Simulation summary

Within PBE+D3, a (11-20)-oriented surface of Hg-In compound HgIn (R-3m, #166) (9.3 Å thick film) is found to have a work function φ of 3.87 eV.
A neutral tin antisite on the scandium site in Sc-Li-Sn compound ScLiSn (F-43m, #216) (24-atom cell, chemical potentials of the pure elements) was studied in PBE, where its formation energy equals 1.31 eV.
A (001) surface slab of zirconium monocarbide (ZrC) (slab thickness of about 9 Å) was studied in PBE, where its work function φ equals 3.88 eV.
Experimentally, TiO2 (rutile, P42/mnm) has an electron affinity of 3.9 eV (approximate). Within PBEsol+U, a (001)-oriented surface of titania (TiO2) (Pnma, #62) (9.0 Å thick film) is found to have an electron affinity χ of 3.19 eV.
Within PBE+D3, Se substituting for I (2-fold site) in a sheet of TeI (1 in 16) (remark: doubtful: the moment doesn't fit the electron count, so bands are partly filled on this k-mesh) is found to have a M_tot per cell of 0.500 μ_B and a highest spin moment of any atom of 0.061 μ_B.
Within PBEsol, the (001) surface of HfSe2 (P21/c) (9.7 Å film) is found to have an electron affinity χ of 4.35 eV.
Within PET-OMat-S (machine-learned potential), MoRuP (molybdenum ruthenium phosphide) (P-62m, #189) is found to have a formation energy from the elements of -0.49 eV atom⁻¹.
Within PBE, cubic BiRb3 is found to have a formation energy from the elements of -0.32 eV atom⁻¹.
A 2D sheet of H4CdZnO4 (P2/m, #10) (1 monolayer) was studied in HSE06@PBE, where its valence band maximum below the vacuum level equals 5.53 eV.
Within PBEsol, a (100)-oriented surface of Pd-Au-Ag compound Pd2Au3Ag (C2/m, #12) (6.9 Å thick film) (remark: doubtful) is found to have a density of states within about 0.2 eV of the Fermi energy of 0.474 states/eV per atom.
Within PBEsol, a (110)-oriented surface of Ru-Cu-Al compound RuCuAl (F-43m, #216) (4.0 Å thick film) is found to have a work function φ of 4.34 eV.
Mg8As4BrCl3 (R-3m, #166) was studied in SevenNet-0 (machine-learned potential), where its average volume per atom equals 22.1 Å3/atom.
Within BLYP, Al3PN2 (Cmc21) (remark: doubtful: it includes the strain energy of another functional's geometry) is found to have a formation energy from the elements of -1.18 eV atom⁻¹.
Within optB88-vdW, a (100)-oriented surface of zirconium titanate (ZrTiO4) (Pmn21, #31) (7.8 Å thick film) (remark: doubtful: it includes the strain energy of another functional's geometry) is found to have a surface energy σ of 0.56 J m-2.
Within MACE-MPA-0 (machine-learned potential), substitutional bromine on the sulfur site (site 1 of 4) in Mo3S4SeTe (Cm, #8) (1 out of 20) (remark: doubtful: it includes the strain energy of another functional's geometry) is found to have an energy of substitution of 1.02 eV.
Within PET-MAD-S 1.6 (machine-learned potential), substitutional tin on the aluminum site (next to 1 Bi and 3 Sb) in Al3GaSb3Bi (Pmm2, #25) (1 out of 12) is found to have an energy of substitution of 0.55 eV.
Within r²SCAN, Ga5P2As3 (Imm2) is found to have a hole eff. mass (directional harmonic avg.) of 0.181 m₀.
Within PBE, a (100) surface slab of Pd2GaSb (palladium gallium antimonide) (slab thickness of about 7 Å, indexed in the ordered cell, Sb atoms nearest the surface replaced with Pb) is found to have a work function φ of 3.96 eV.
Within r²SCAN, the neutral silicon vacancy (site 4 of 7) in SnSi7C8 (Pm, #6) (32-atom host supercell) (remark: doubtful: the moment doesn't fit the electron count, so bands are partly filled on this k-mesh) is found to have a computed largest eigenvalue gap in the neighborhood of the Fermi level of 0.627 eV and a computed energy gap between occupied and unoccupied states of 0.000 eV.
Within PBE, the (010) surface of Co4HfZrSi4 (C2/m) (3.7 Å film) is found to have an average distance from each atom to its closest neighbor of 2.318 Å, a vertical distance between the film's topmost and bottommost nuclei of 2.487 Å and a minimum atomic pair distance r_min of 2.222 Å.
Within r²SCAN, the neutral chromium vacancy in a sheet of chromium silicon telluride (CrSiTe3) (30-atom host supercell) (remark: doubtful: the moment doesn't fit the electron count, so bands are partly filled on this k-mesh) is found to have a M_tot per cell of 13 μ_B and a highest spin moment of any atom of 3.323 μ_B.
Within LDA, Cd substituting for In (next to 4 As) in In2Ga3As4Sb (R3m) (16.7% Cd) is found to have a computed energy gap between occupied and unoccupied states of 0.000 eV.
A (100)-oriented surface of titanium orthosilicate (TiSiO4) (Cmmm, #65) (6.2 Å thick film) was studied in PBEsol, where its average distance from each atom to its closest neighbor equals 1.759 Å, its vertical distance between the film's topmost and bottommost nuclei equals 5.911 Å and its minimum atomic pair distance r_min equals 1.658 Å.
Experiment gives bulk GeO2 (hexagonal, quartz type, P3121) a band gap of 6.6 eV. hexagonal germania (0001) (7.7 Å thick film) was studied in PBE, where its computed energy gap equals 2.61 eV.
Within LDA, the (100) surface of Ni2GeSi (P21) (9.2 Å film) (remark: doubtful: it includes the strain energy of another functional's geometry) is found to have a surface energy σ of 0.91 J m-2.
The neutral oxygen vacancy (site 3 of 4) in rooseveltite (bismuth(III) arsenate) (24-atom cell, chemical potentials of the pure elements) was studied in r²SCAN (remark: doubtful), where its formation energy equals 1.82 eV.
Within GLLB-SC, a sheet of YScCl6 (R3) (1 layer) is found to have a computed energy gap of 7.15 eV.
Within r²SCAN, substitutional bismuth on the germanium site (next to 5 Ge and 5 W) in WGeSi (Amm2, #38) (1 out of 8) is found to have a density of states within about 0.4 eV of the Fermi energy of 0.200 states/eV per atom.
TiTaNbC3 (titanium tantalum niobium carbide) (Imm2, #44) was studied in PBE, where its average volume per atom equals 11.0 Å3/atom.
Within PBE, AuInTe2 (gold indium telluride) (P3m1, #156) is found to have a softest optical mode frequency at q = 0 (negative if unstable) of 21.16 cm-1.
The (101) surface of PtS (P42/mmc) (9.0 Å film) was studied in PBEsol, where its electron affinity χ equals 5.14 eV.
Within PBEsol, substitutional indium on the titanium site (site 2 of 2) in orthorhombic lanthanum dititanate (Cmc21, #36) (1 out of 8) is found to have an energy of substitution of 7.16 eV.